Calculated properties

compound  symmetry  system  theory  remark  ΔEf [eV atom⁻¹]
Sn4SPoTe2  Fmm2  -  PET-MAD-S 1.6 (machine-learned potential)  -  -0.25
ZnGa2Se2S2  P-42m  superlattice with 2/2 periodicity  HSE  -  -0.79
Ni2GaSnAl  P2/m  1 + 1 superlattice  vdW-DF2  doubtful: it includes the strain energy of another functional's geometry  -0.07
Y2Co3RuGe4  P-4m2  -  AM05  doubtful: it includes the strain energy of another functional's geometry  -0.66
NbTaGa  P63/mmc  -  HSE  doubtful: it includes the strain energy of another functional's geometry  -0.26
LiTlCl4  C2/m  -  rev-vdW-DF2  -  -1.20
LaIrAs  I41md  -  GGA-PBEsol  -  -1.02
Hf2Zr2RuRh3  Cm  superlattice with 2/2 periodicity  GGA-PBEsol  -  -0.78
La2C2N4BrCl  Pm  superlattice with 1/1 periodicity  GGA-PBEsol  -  -1.29
Ti6NiPt  F4132  2 + 2 superlattice  WC  doubtful: it includes the strain energy of another functional's geometry  -0.43
MgHfZrPd  P4mm  -  PET-MAD-S 1.6 (machine-learned potential)  -  -0.39
Nb2NiPt  Pmm2  superlattice with 3/3 periodicity  PET-OMat-S (machine-learned potential)  -  -0.37
Hf2CoPt  P21/m  -  GGA-PBEsol  -  -0.77
PtAu3  R-3m  -  r2SCAN+rVV10  doubtful: it includes the strain energy of another functional's geometry  0.01
CsRbCu2SSe  Amm2  superlattice with 1/1 periodicity  PET-MAD-S 1.6 (machine-learned potential)  -  -0.87
VGe2  I4/mmm  -  GGA-PBEsol  -  -0.23